Simulation summary

## La2Au3CuAl4 [P-4m2]
HSE results
average DOS within approximately ±0.4 eV of the Fermi level: 0.427 states/eV per atom

## Hf₂SnSe₆ [P-31m], free-standing 2D crystal, 4-layer
HSE12 results
calculated direct gap Eg,dir: 1.511 eV

## Mg₂AgF₅ [Cmcm], Br-for-F substitution (site 3 of 3), 1 out of 30
HSE results
substitutional energy: 3.30 eV

## HfNb2Ge, (001) film, about 8 Å thick (on the ordered crystal's own axes), with V for the outermost Nb
HSE results
work function Φ: 4.11 eV

## WTi₅C₄Si₂ [P3m1], Ga-for-Si substitution (next to 6 Ti), 1 out of 8
HSE results
average DOS within approximately ±0.4 eV of the Fermi level: 0.230 states/eV per atom

## MgCdZnTe₃ [Imm2], (100) slab, 8.9 Å thick
HSE results
average nearest-neighbour interatomic distance: 2.699 angstrom
film thickness measured between the outermost atomic centers: 7.303 angstrom
minimum interatomic distance: 2.613 angstrom

## K₂MgC₂O₆ [R-3m], neutral interstitial H, vs. pure elements, 33 atoms/cell
MACE-MPA-0 (machine-learned potential) results
formation energy: 1.12 eV

## Ti₃PtSe₆ [R-3], neutral vacancy on the Ti sublattice (site 2 of 2), vs. pure elements, 30 atoms/cell
HSE results
remark: doubtful: it includes the strain energy of another functional's geometry
formation energy: 3.96 eV

## FeRh₂Sn [I4/mmm]
r²SCAN results
average DOS within approximately ±0.4 eV of the Fermi level: 0.450 states/eV per atom
spin polarisation in the vicinity of the Fermi level: -39.85 %
max. atomic spin moment ms: 3.397 Bohr magnetons

## CoPtNi₃Al₃ [Pm], neutral vacancy on the Al sublattice (site 1 of 3), calculated in a cell of 24 atoms
MS0 results
average DOS within approximately ±0.4 eV of the Fermi level: 0.661 states/eV per atom

## Nb4B2SnAs [P-6m2], (11-20) surface, 8.3 Å film
HSE results
average DOS within approximately ±0.2 eV of the Fermi level: 0.419 states/eV per atom

## InGa3N3As [Cm], (010) surface, 5.2 Å film
r²SCAN results
valence band maximum below the vacuum level: 5.42 eV

## Fr₂NaTlF₆ [Fm-3m], neutral vacancy on the Tl sublattice, calculated in a cell of 40 atoms
r2SCAN+D4 results
remark: doubtful: the cell's symmetry or starting geometry may have kept it from a lower structure
max. atomic spin moment ms: 0.356 Bohr magnetons

## marcasite-type NiSe₂, (100) slab, 12.1 Å thick
HSE results
average DOS within approximately ±0.2 eV of the Fermi level: 0.513 states/eV per atom

## Ba₂NiO₄ [I4/mmm], neutral vacancy on the O sublattice (next to 1 Ni), calculated in a cell of 35 atoms
r²SCAN results
mean radial displacement of the defect's first coordination shell (positive outward): 0.250 angstrom
maximum host-atom displacement Δr_max: 0.250 angstrom

## SrCa₂O₃ [P-3m1], (10-10) slab, 12.0 Å thick
DFT-LDA results
calculated bandgap energy: 0.57 eV

## VSnSe₄, free-standing 2D crystal
GGA-PBEsol results
work function Φ: 5.47 eV

## alpha-Zn₃V₂O₈, Ti-for-Zn substitution (site 2 of 2), 1 out of 6
mBEEF results
net μ_spin per cell: 2 Bohr magnetons
max. atomic spin moment ms: 0.880 Bohr magnetons

## Pd4Au3 [Immm], (010) surface, 3.9 Å film
HSE results
work function Φ: 5.01 eV

## SrRuOsO₆ [P312], (11-20) slab, 10.5 Å thick
GGA-PBEsol results
net spin moment: 0.11 μB per atom

## Y₃PdAl₃Si₂, slab model of the (10-10) surface, around 12 Å in thickness, indices relative to the ordered structure's axes, outermost Y exchanged for Gd
HSE results
calculated bandgap energy: 0.00 eV

## LuSc₃C₂F₄ [Cm]
r2SCAN+SOC results
remark: doubtful: it includes the strain energy of another functional's geometry
heat of formation: -2.71 eV per atom

## Gd₄MnFe₃Si₄ [I-42m]
GGA-PBEsol results
average DOS within approximately ±0.4 eV of the Fermi level: 0.988 states/eV per atom
spin polarisation in the vicinity of the Fermi level: -14.57 %
max. atomic spin moment ms: 6.864 Bohr magnetons
E_mix (ref. GdMnSi and GdFeSi, both P4/nmm): 10.22 meV atom⁻¹

## Sc₂TiNbGe₂ [P-4m2], (001) slab, 14.6 Å thick
HSE results
average DOS within approximately ±0.2 eV of the Fermi level: 0.420 states/eV per atom